Simulation summary

bct Sn [I4/mmm], (001) surface, 11.8 Å film; WC (remark: doubtful: it includes the strain energy of another functional's geometry); surface energy: 0.53 J/m² [experiment: Sn (I41/amd): mean surface energy = 0.69 J/m²]
GaGe2Sb [#122], (110)-oriented surface, 6.3 Å thin film; DFT (r2SCAN); surface energy: 0.74 J/m²
CsUAuSe3 [#63], (110)-oriented surface, 12.0 Å thin film; DFT-PBEsol; surface energy: 0.49 J/m²
CaAlF6 [Fm-3m], (001) surface, 8.1 Å film; WC (remark: doubtful: it includes the strain energy of another functional's geometry); surface energy: 0.27 J/m²
Zr3Rh2NiGa3 [#189], (10-10)-oriented surface, 12.3 Å thin film; PET-OMat-S (machine-learned potential); surface energy: 1.73 J/m²
PdCuGa [I4mm], (100) surface, 4.6 Å film; PET-MAD-S 1.6 (machine-learned potential); surface energy: 1.59 J/m²
RuSn4 [#68], (010)-oriented surface, 11.8 Å thin film; hybrid DFT (HSE06) (remark: doubtful: it includes the strain energy of another functional's geometry); surface energy: 0.73 J/m²
In2GeTe [I-42d], (110) surface, 9.0 Å film; hybrid DFT (HSE06); surface energy: 0.41 J/m²
Mg4IrRh3 [#166], (10-10)-oriented surface, 6.3 Å thin film; DFT (r2SCAN); surface energy: 1.99 J/m²
HfZr2Ag [P4/mmm], (110) surface, 8.9 Å film; hybrid DFT (HSE06) (remark: doubtful: it includes the strain energy of another functional's geometry); surface energy: 1.73 J/m²
alpha-UB2C, (001)-oriented surface, 12.2 Å thin film; DFT (r2SCAN); surface energy: 3.16 J/m²
Pt2AgGa2 [#127], (100)-oriented surface, 7.4 Å thin film; optB88-vdW (remark: doubtful: it includes the strain energy of another functional's geometry); surface energy: 1.42 J/m²
ZrPdIn2 [Cmcm], (001) surface, 13.9 Å film; DFT-PBEsol; surface energy: 1.56 J/m²
AgMnSe2 [R3m], (11-20) surface, 5.5 Å film; DFT-PBEsol (remark: not the ground state); surface energy: 0.40 J/m²
Ba2Pd6AlSb [#166], (11-20)-oriented surface, 13.7 Å thin film; optB88-vdW (remark: doubtful: it includes the strain energy of another functional's geometry); surface energy: 0.84 J/m²
ZrIr2 [I41/amd], (001) surface, 12.3 Å film; DFT (r2SCAN); surface energy: 2.56 J/m²
Hf5NbRu4 [#123], (110)-oriented surface, 9.1 Å thin film; hybrid DFT (HSE06) (remark: doubtful: it includes the strain energy of another functional's geometry); surface energy: 2.43 J/m²
SrGaAlSe4 [#125], (100)-oriented surface, 3.8 Å thin film; hybrid DFT (HSE06); surface energy: 0.22 J/m²
Hf3Ti2TaN6 [C2/m], (010) surface, 9.3 Å film; hybrid DFT (HSE06) (remark: doubtful: it includes the strain energy of another functional's geometry); surface energy: 2.58 J/m²
MgY3Ir2RhZn2 [#38], (010)-oriented surface, 12.3 Å thin film; DFT-PBEsol; surface energy: 1.58 J/m²
CaAu2In2 [#139], (100)-oriented surface, 8.6 Å thin film; PET-OMat-S (machine-learned potential); surface energy: 0.53 J/m²
RbBaBr3 [#59], (100)-oriented surface, 12.2 Å thin film; MACE-MPA-0 (machine-learned potential); surface energy: 0.21 J/m²
Sc6AgTe2 [#189], (10-10)-oriented surface, 20.2 Å thin film; DFT-PBEsol; surface energy: 1.07 J/m²
MgCoO3 [#148], (0001)-oriented surface, 9.0 Å thin film; DFT (r2SCAN); surface energy: 0.95 J/m²
TaNb4 [#87], (001)-oriented surface, 6.5 Å thin film; DFT (r2SCAN); surface energy: 2.73 J/m²
InGa3N2Sb2 [R3m], (11-20) surface, 5.7 Å film; DFT-PBEsol; surface energy: 0.34 J/m²
Ba2CaTeO6 [#225], (110)-oriented surface, 8.9 Å thin film; DFT (r2SCAN); surface energy: 1.26 J/m²
La2AuGe [#123], (110)-oriented surface, 7.7 Å thin film; MACE-MPA-0 (machine-learned potential); surface energy: 0.65 J/m²
OsBiSe [P21/c], (001) surface, 12.0 Å film; DFT (r2SCAN); surface energy: 1.12 J/m²
MgNiSi [#129], (100)-oriented surface, 5.8 Å thin film; PET-OMat-S (machine-learned potential); surface energy: 1.15 J/m²
Hf2InB2 [#65], (110)-oriented surface, 6.1 Å thin film; hybrid DFT (HSE06) (remark: doubtful: it includes the strain energy of another functional's geometry); surface energy: 2.36 J/m²
BaCoSi [#129], (100)-oriented surface, 7.8 Å thin film; DFT-PBEsol; surface energy: 0.97 J/m²